| crystal | symmetry | system | experiment | method | result |
|---|---|---|---|---|---|
| Zr2CoP(010) | P2_1/m, no. 11 | film 7.3 angstroms in thickness | - | GGA-PBEsol | calculated electronic band gap 0.0 eV |
| BeZn3S4 | R3m, no. 160 | - | - | HSE06@PBE | calculated largest eigenvalue gap in the neighborhood of the Fermi level 3.801 eV; calculated highest occupied to lowest unoccupied eigenvalue gap 3.801 eV |
| MnFeNi2(110) | P4/mmm, no. 123 | film 3.7 angstroms in thickness | - | GGA-PBEsol | magnetization M 2.1 μ_B/atom |
| alpha-quartz SiO2 | P3121 | (0001) surface, 5.5 Å film | SiO2 (quartz, P3121): mean surface energy 0.78 J/m² (powder) | PET-MAD-S 1.6 (machine-learned potential) | surface energy 2.5 J/m2 |
| GeSn2N4 | I-42d, no. 122 | - | - | LDA | orientationally averaged effective hole mass (harmonic average) 1.512 m_0 |
| 2H-WTe2 | - | atomically thin sheet, number of layers: 1 | - | PBE+rVV10L | cleavage energy Ecl 0.3 J/m2 |
| SiGeO4 | Pnc2, no. 30 | Ga atom occupying a Ge lattice site (Ga_Ge), 1 out of 4 | - | HSE06 | calculated largest eigenvalue gap in the neighborhood of the Fermi level 4.217 eV; calculated highest occupied to lowest unoccupied eigenvalue gap 0.246 eV; total spin magnetic moment of the cell 0.998 μB; max. atomic spin moment ms 0.246 μB |
| SrPb(010) | Cmcm, no. 63 | film 6.2 angstroms in thickness | - | PET-MAD-S 1.6 (machine-learned potential) | surface energy 0.3 J/m2 |
| fcc Al(001) | - | film 12.1 angstroms in thickness | - | GGA-PBE | mean NN distance 2.849 Å; extent of the slab's atomic coordinates along the surface normal 10.14 Å; minimum interatomic distance 2.833 Å |
| Ga2SeS | - | As atom occupying a Se lattice site (As_Se) in a sheet, 1 out of 8 | - | GGA-PBE | unit-cell parameter a 3.753 Å; b 6.493 Å; thickness between the outermost atoms 4.910 Å; average distance from the dopant site to its 3 nearest neighbors 2.437 Å; relative change in area per atom 1.137 % |
| MgCl2 | - | atomically thin sheet | - | rev-vdW-DF2 | IP 8.8 eV |
| Si3GeN4O2 | P1, no. 1 | - | - | GGA-PBEsol | calculated electronic band gap 4.0 eV |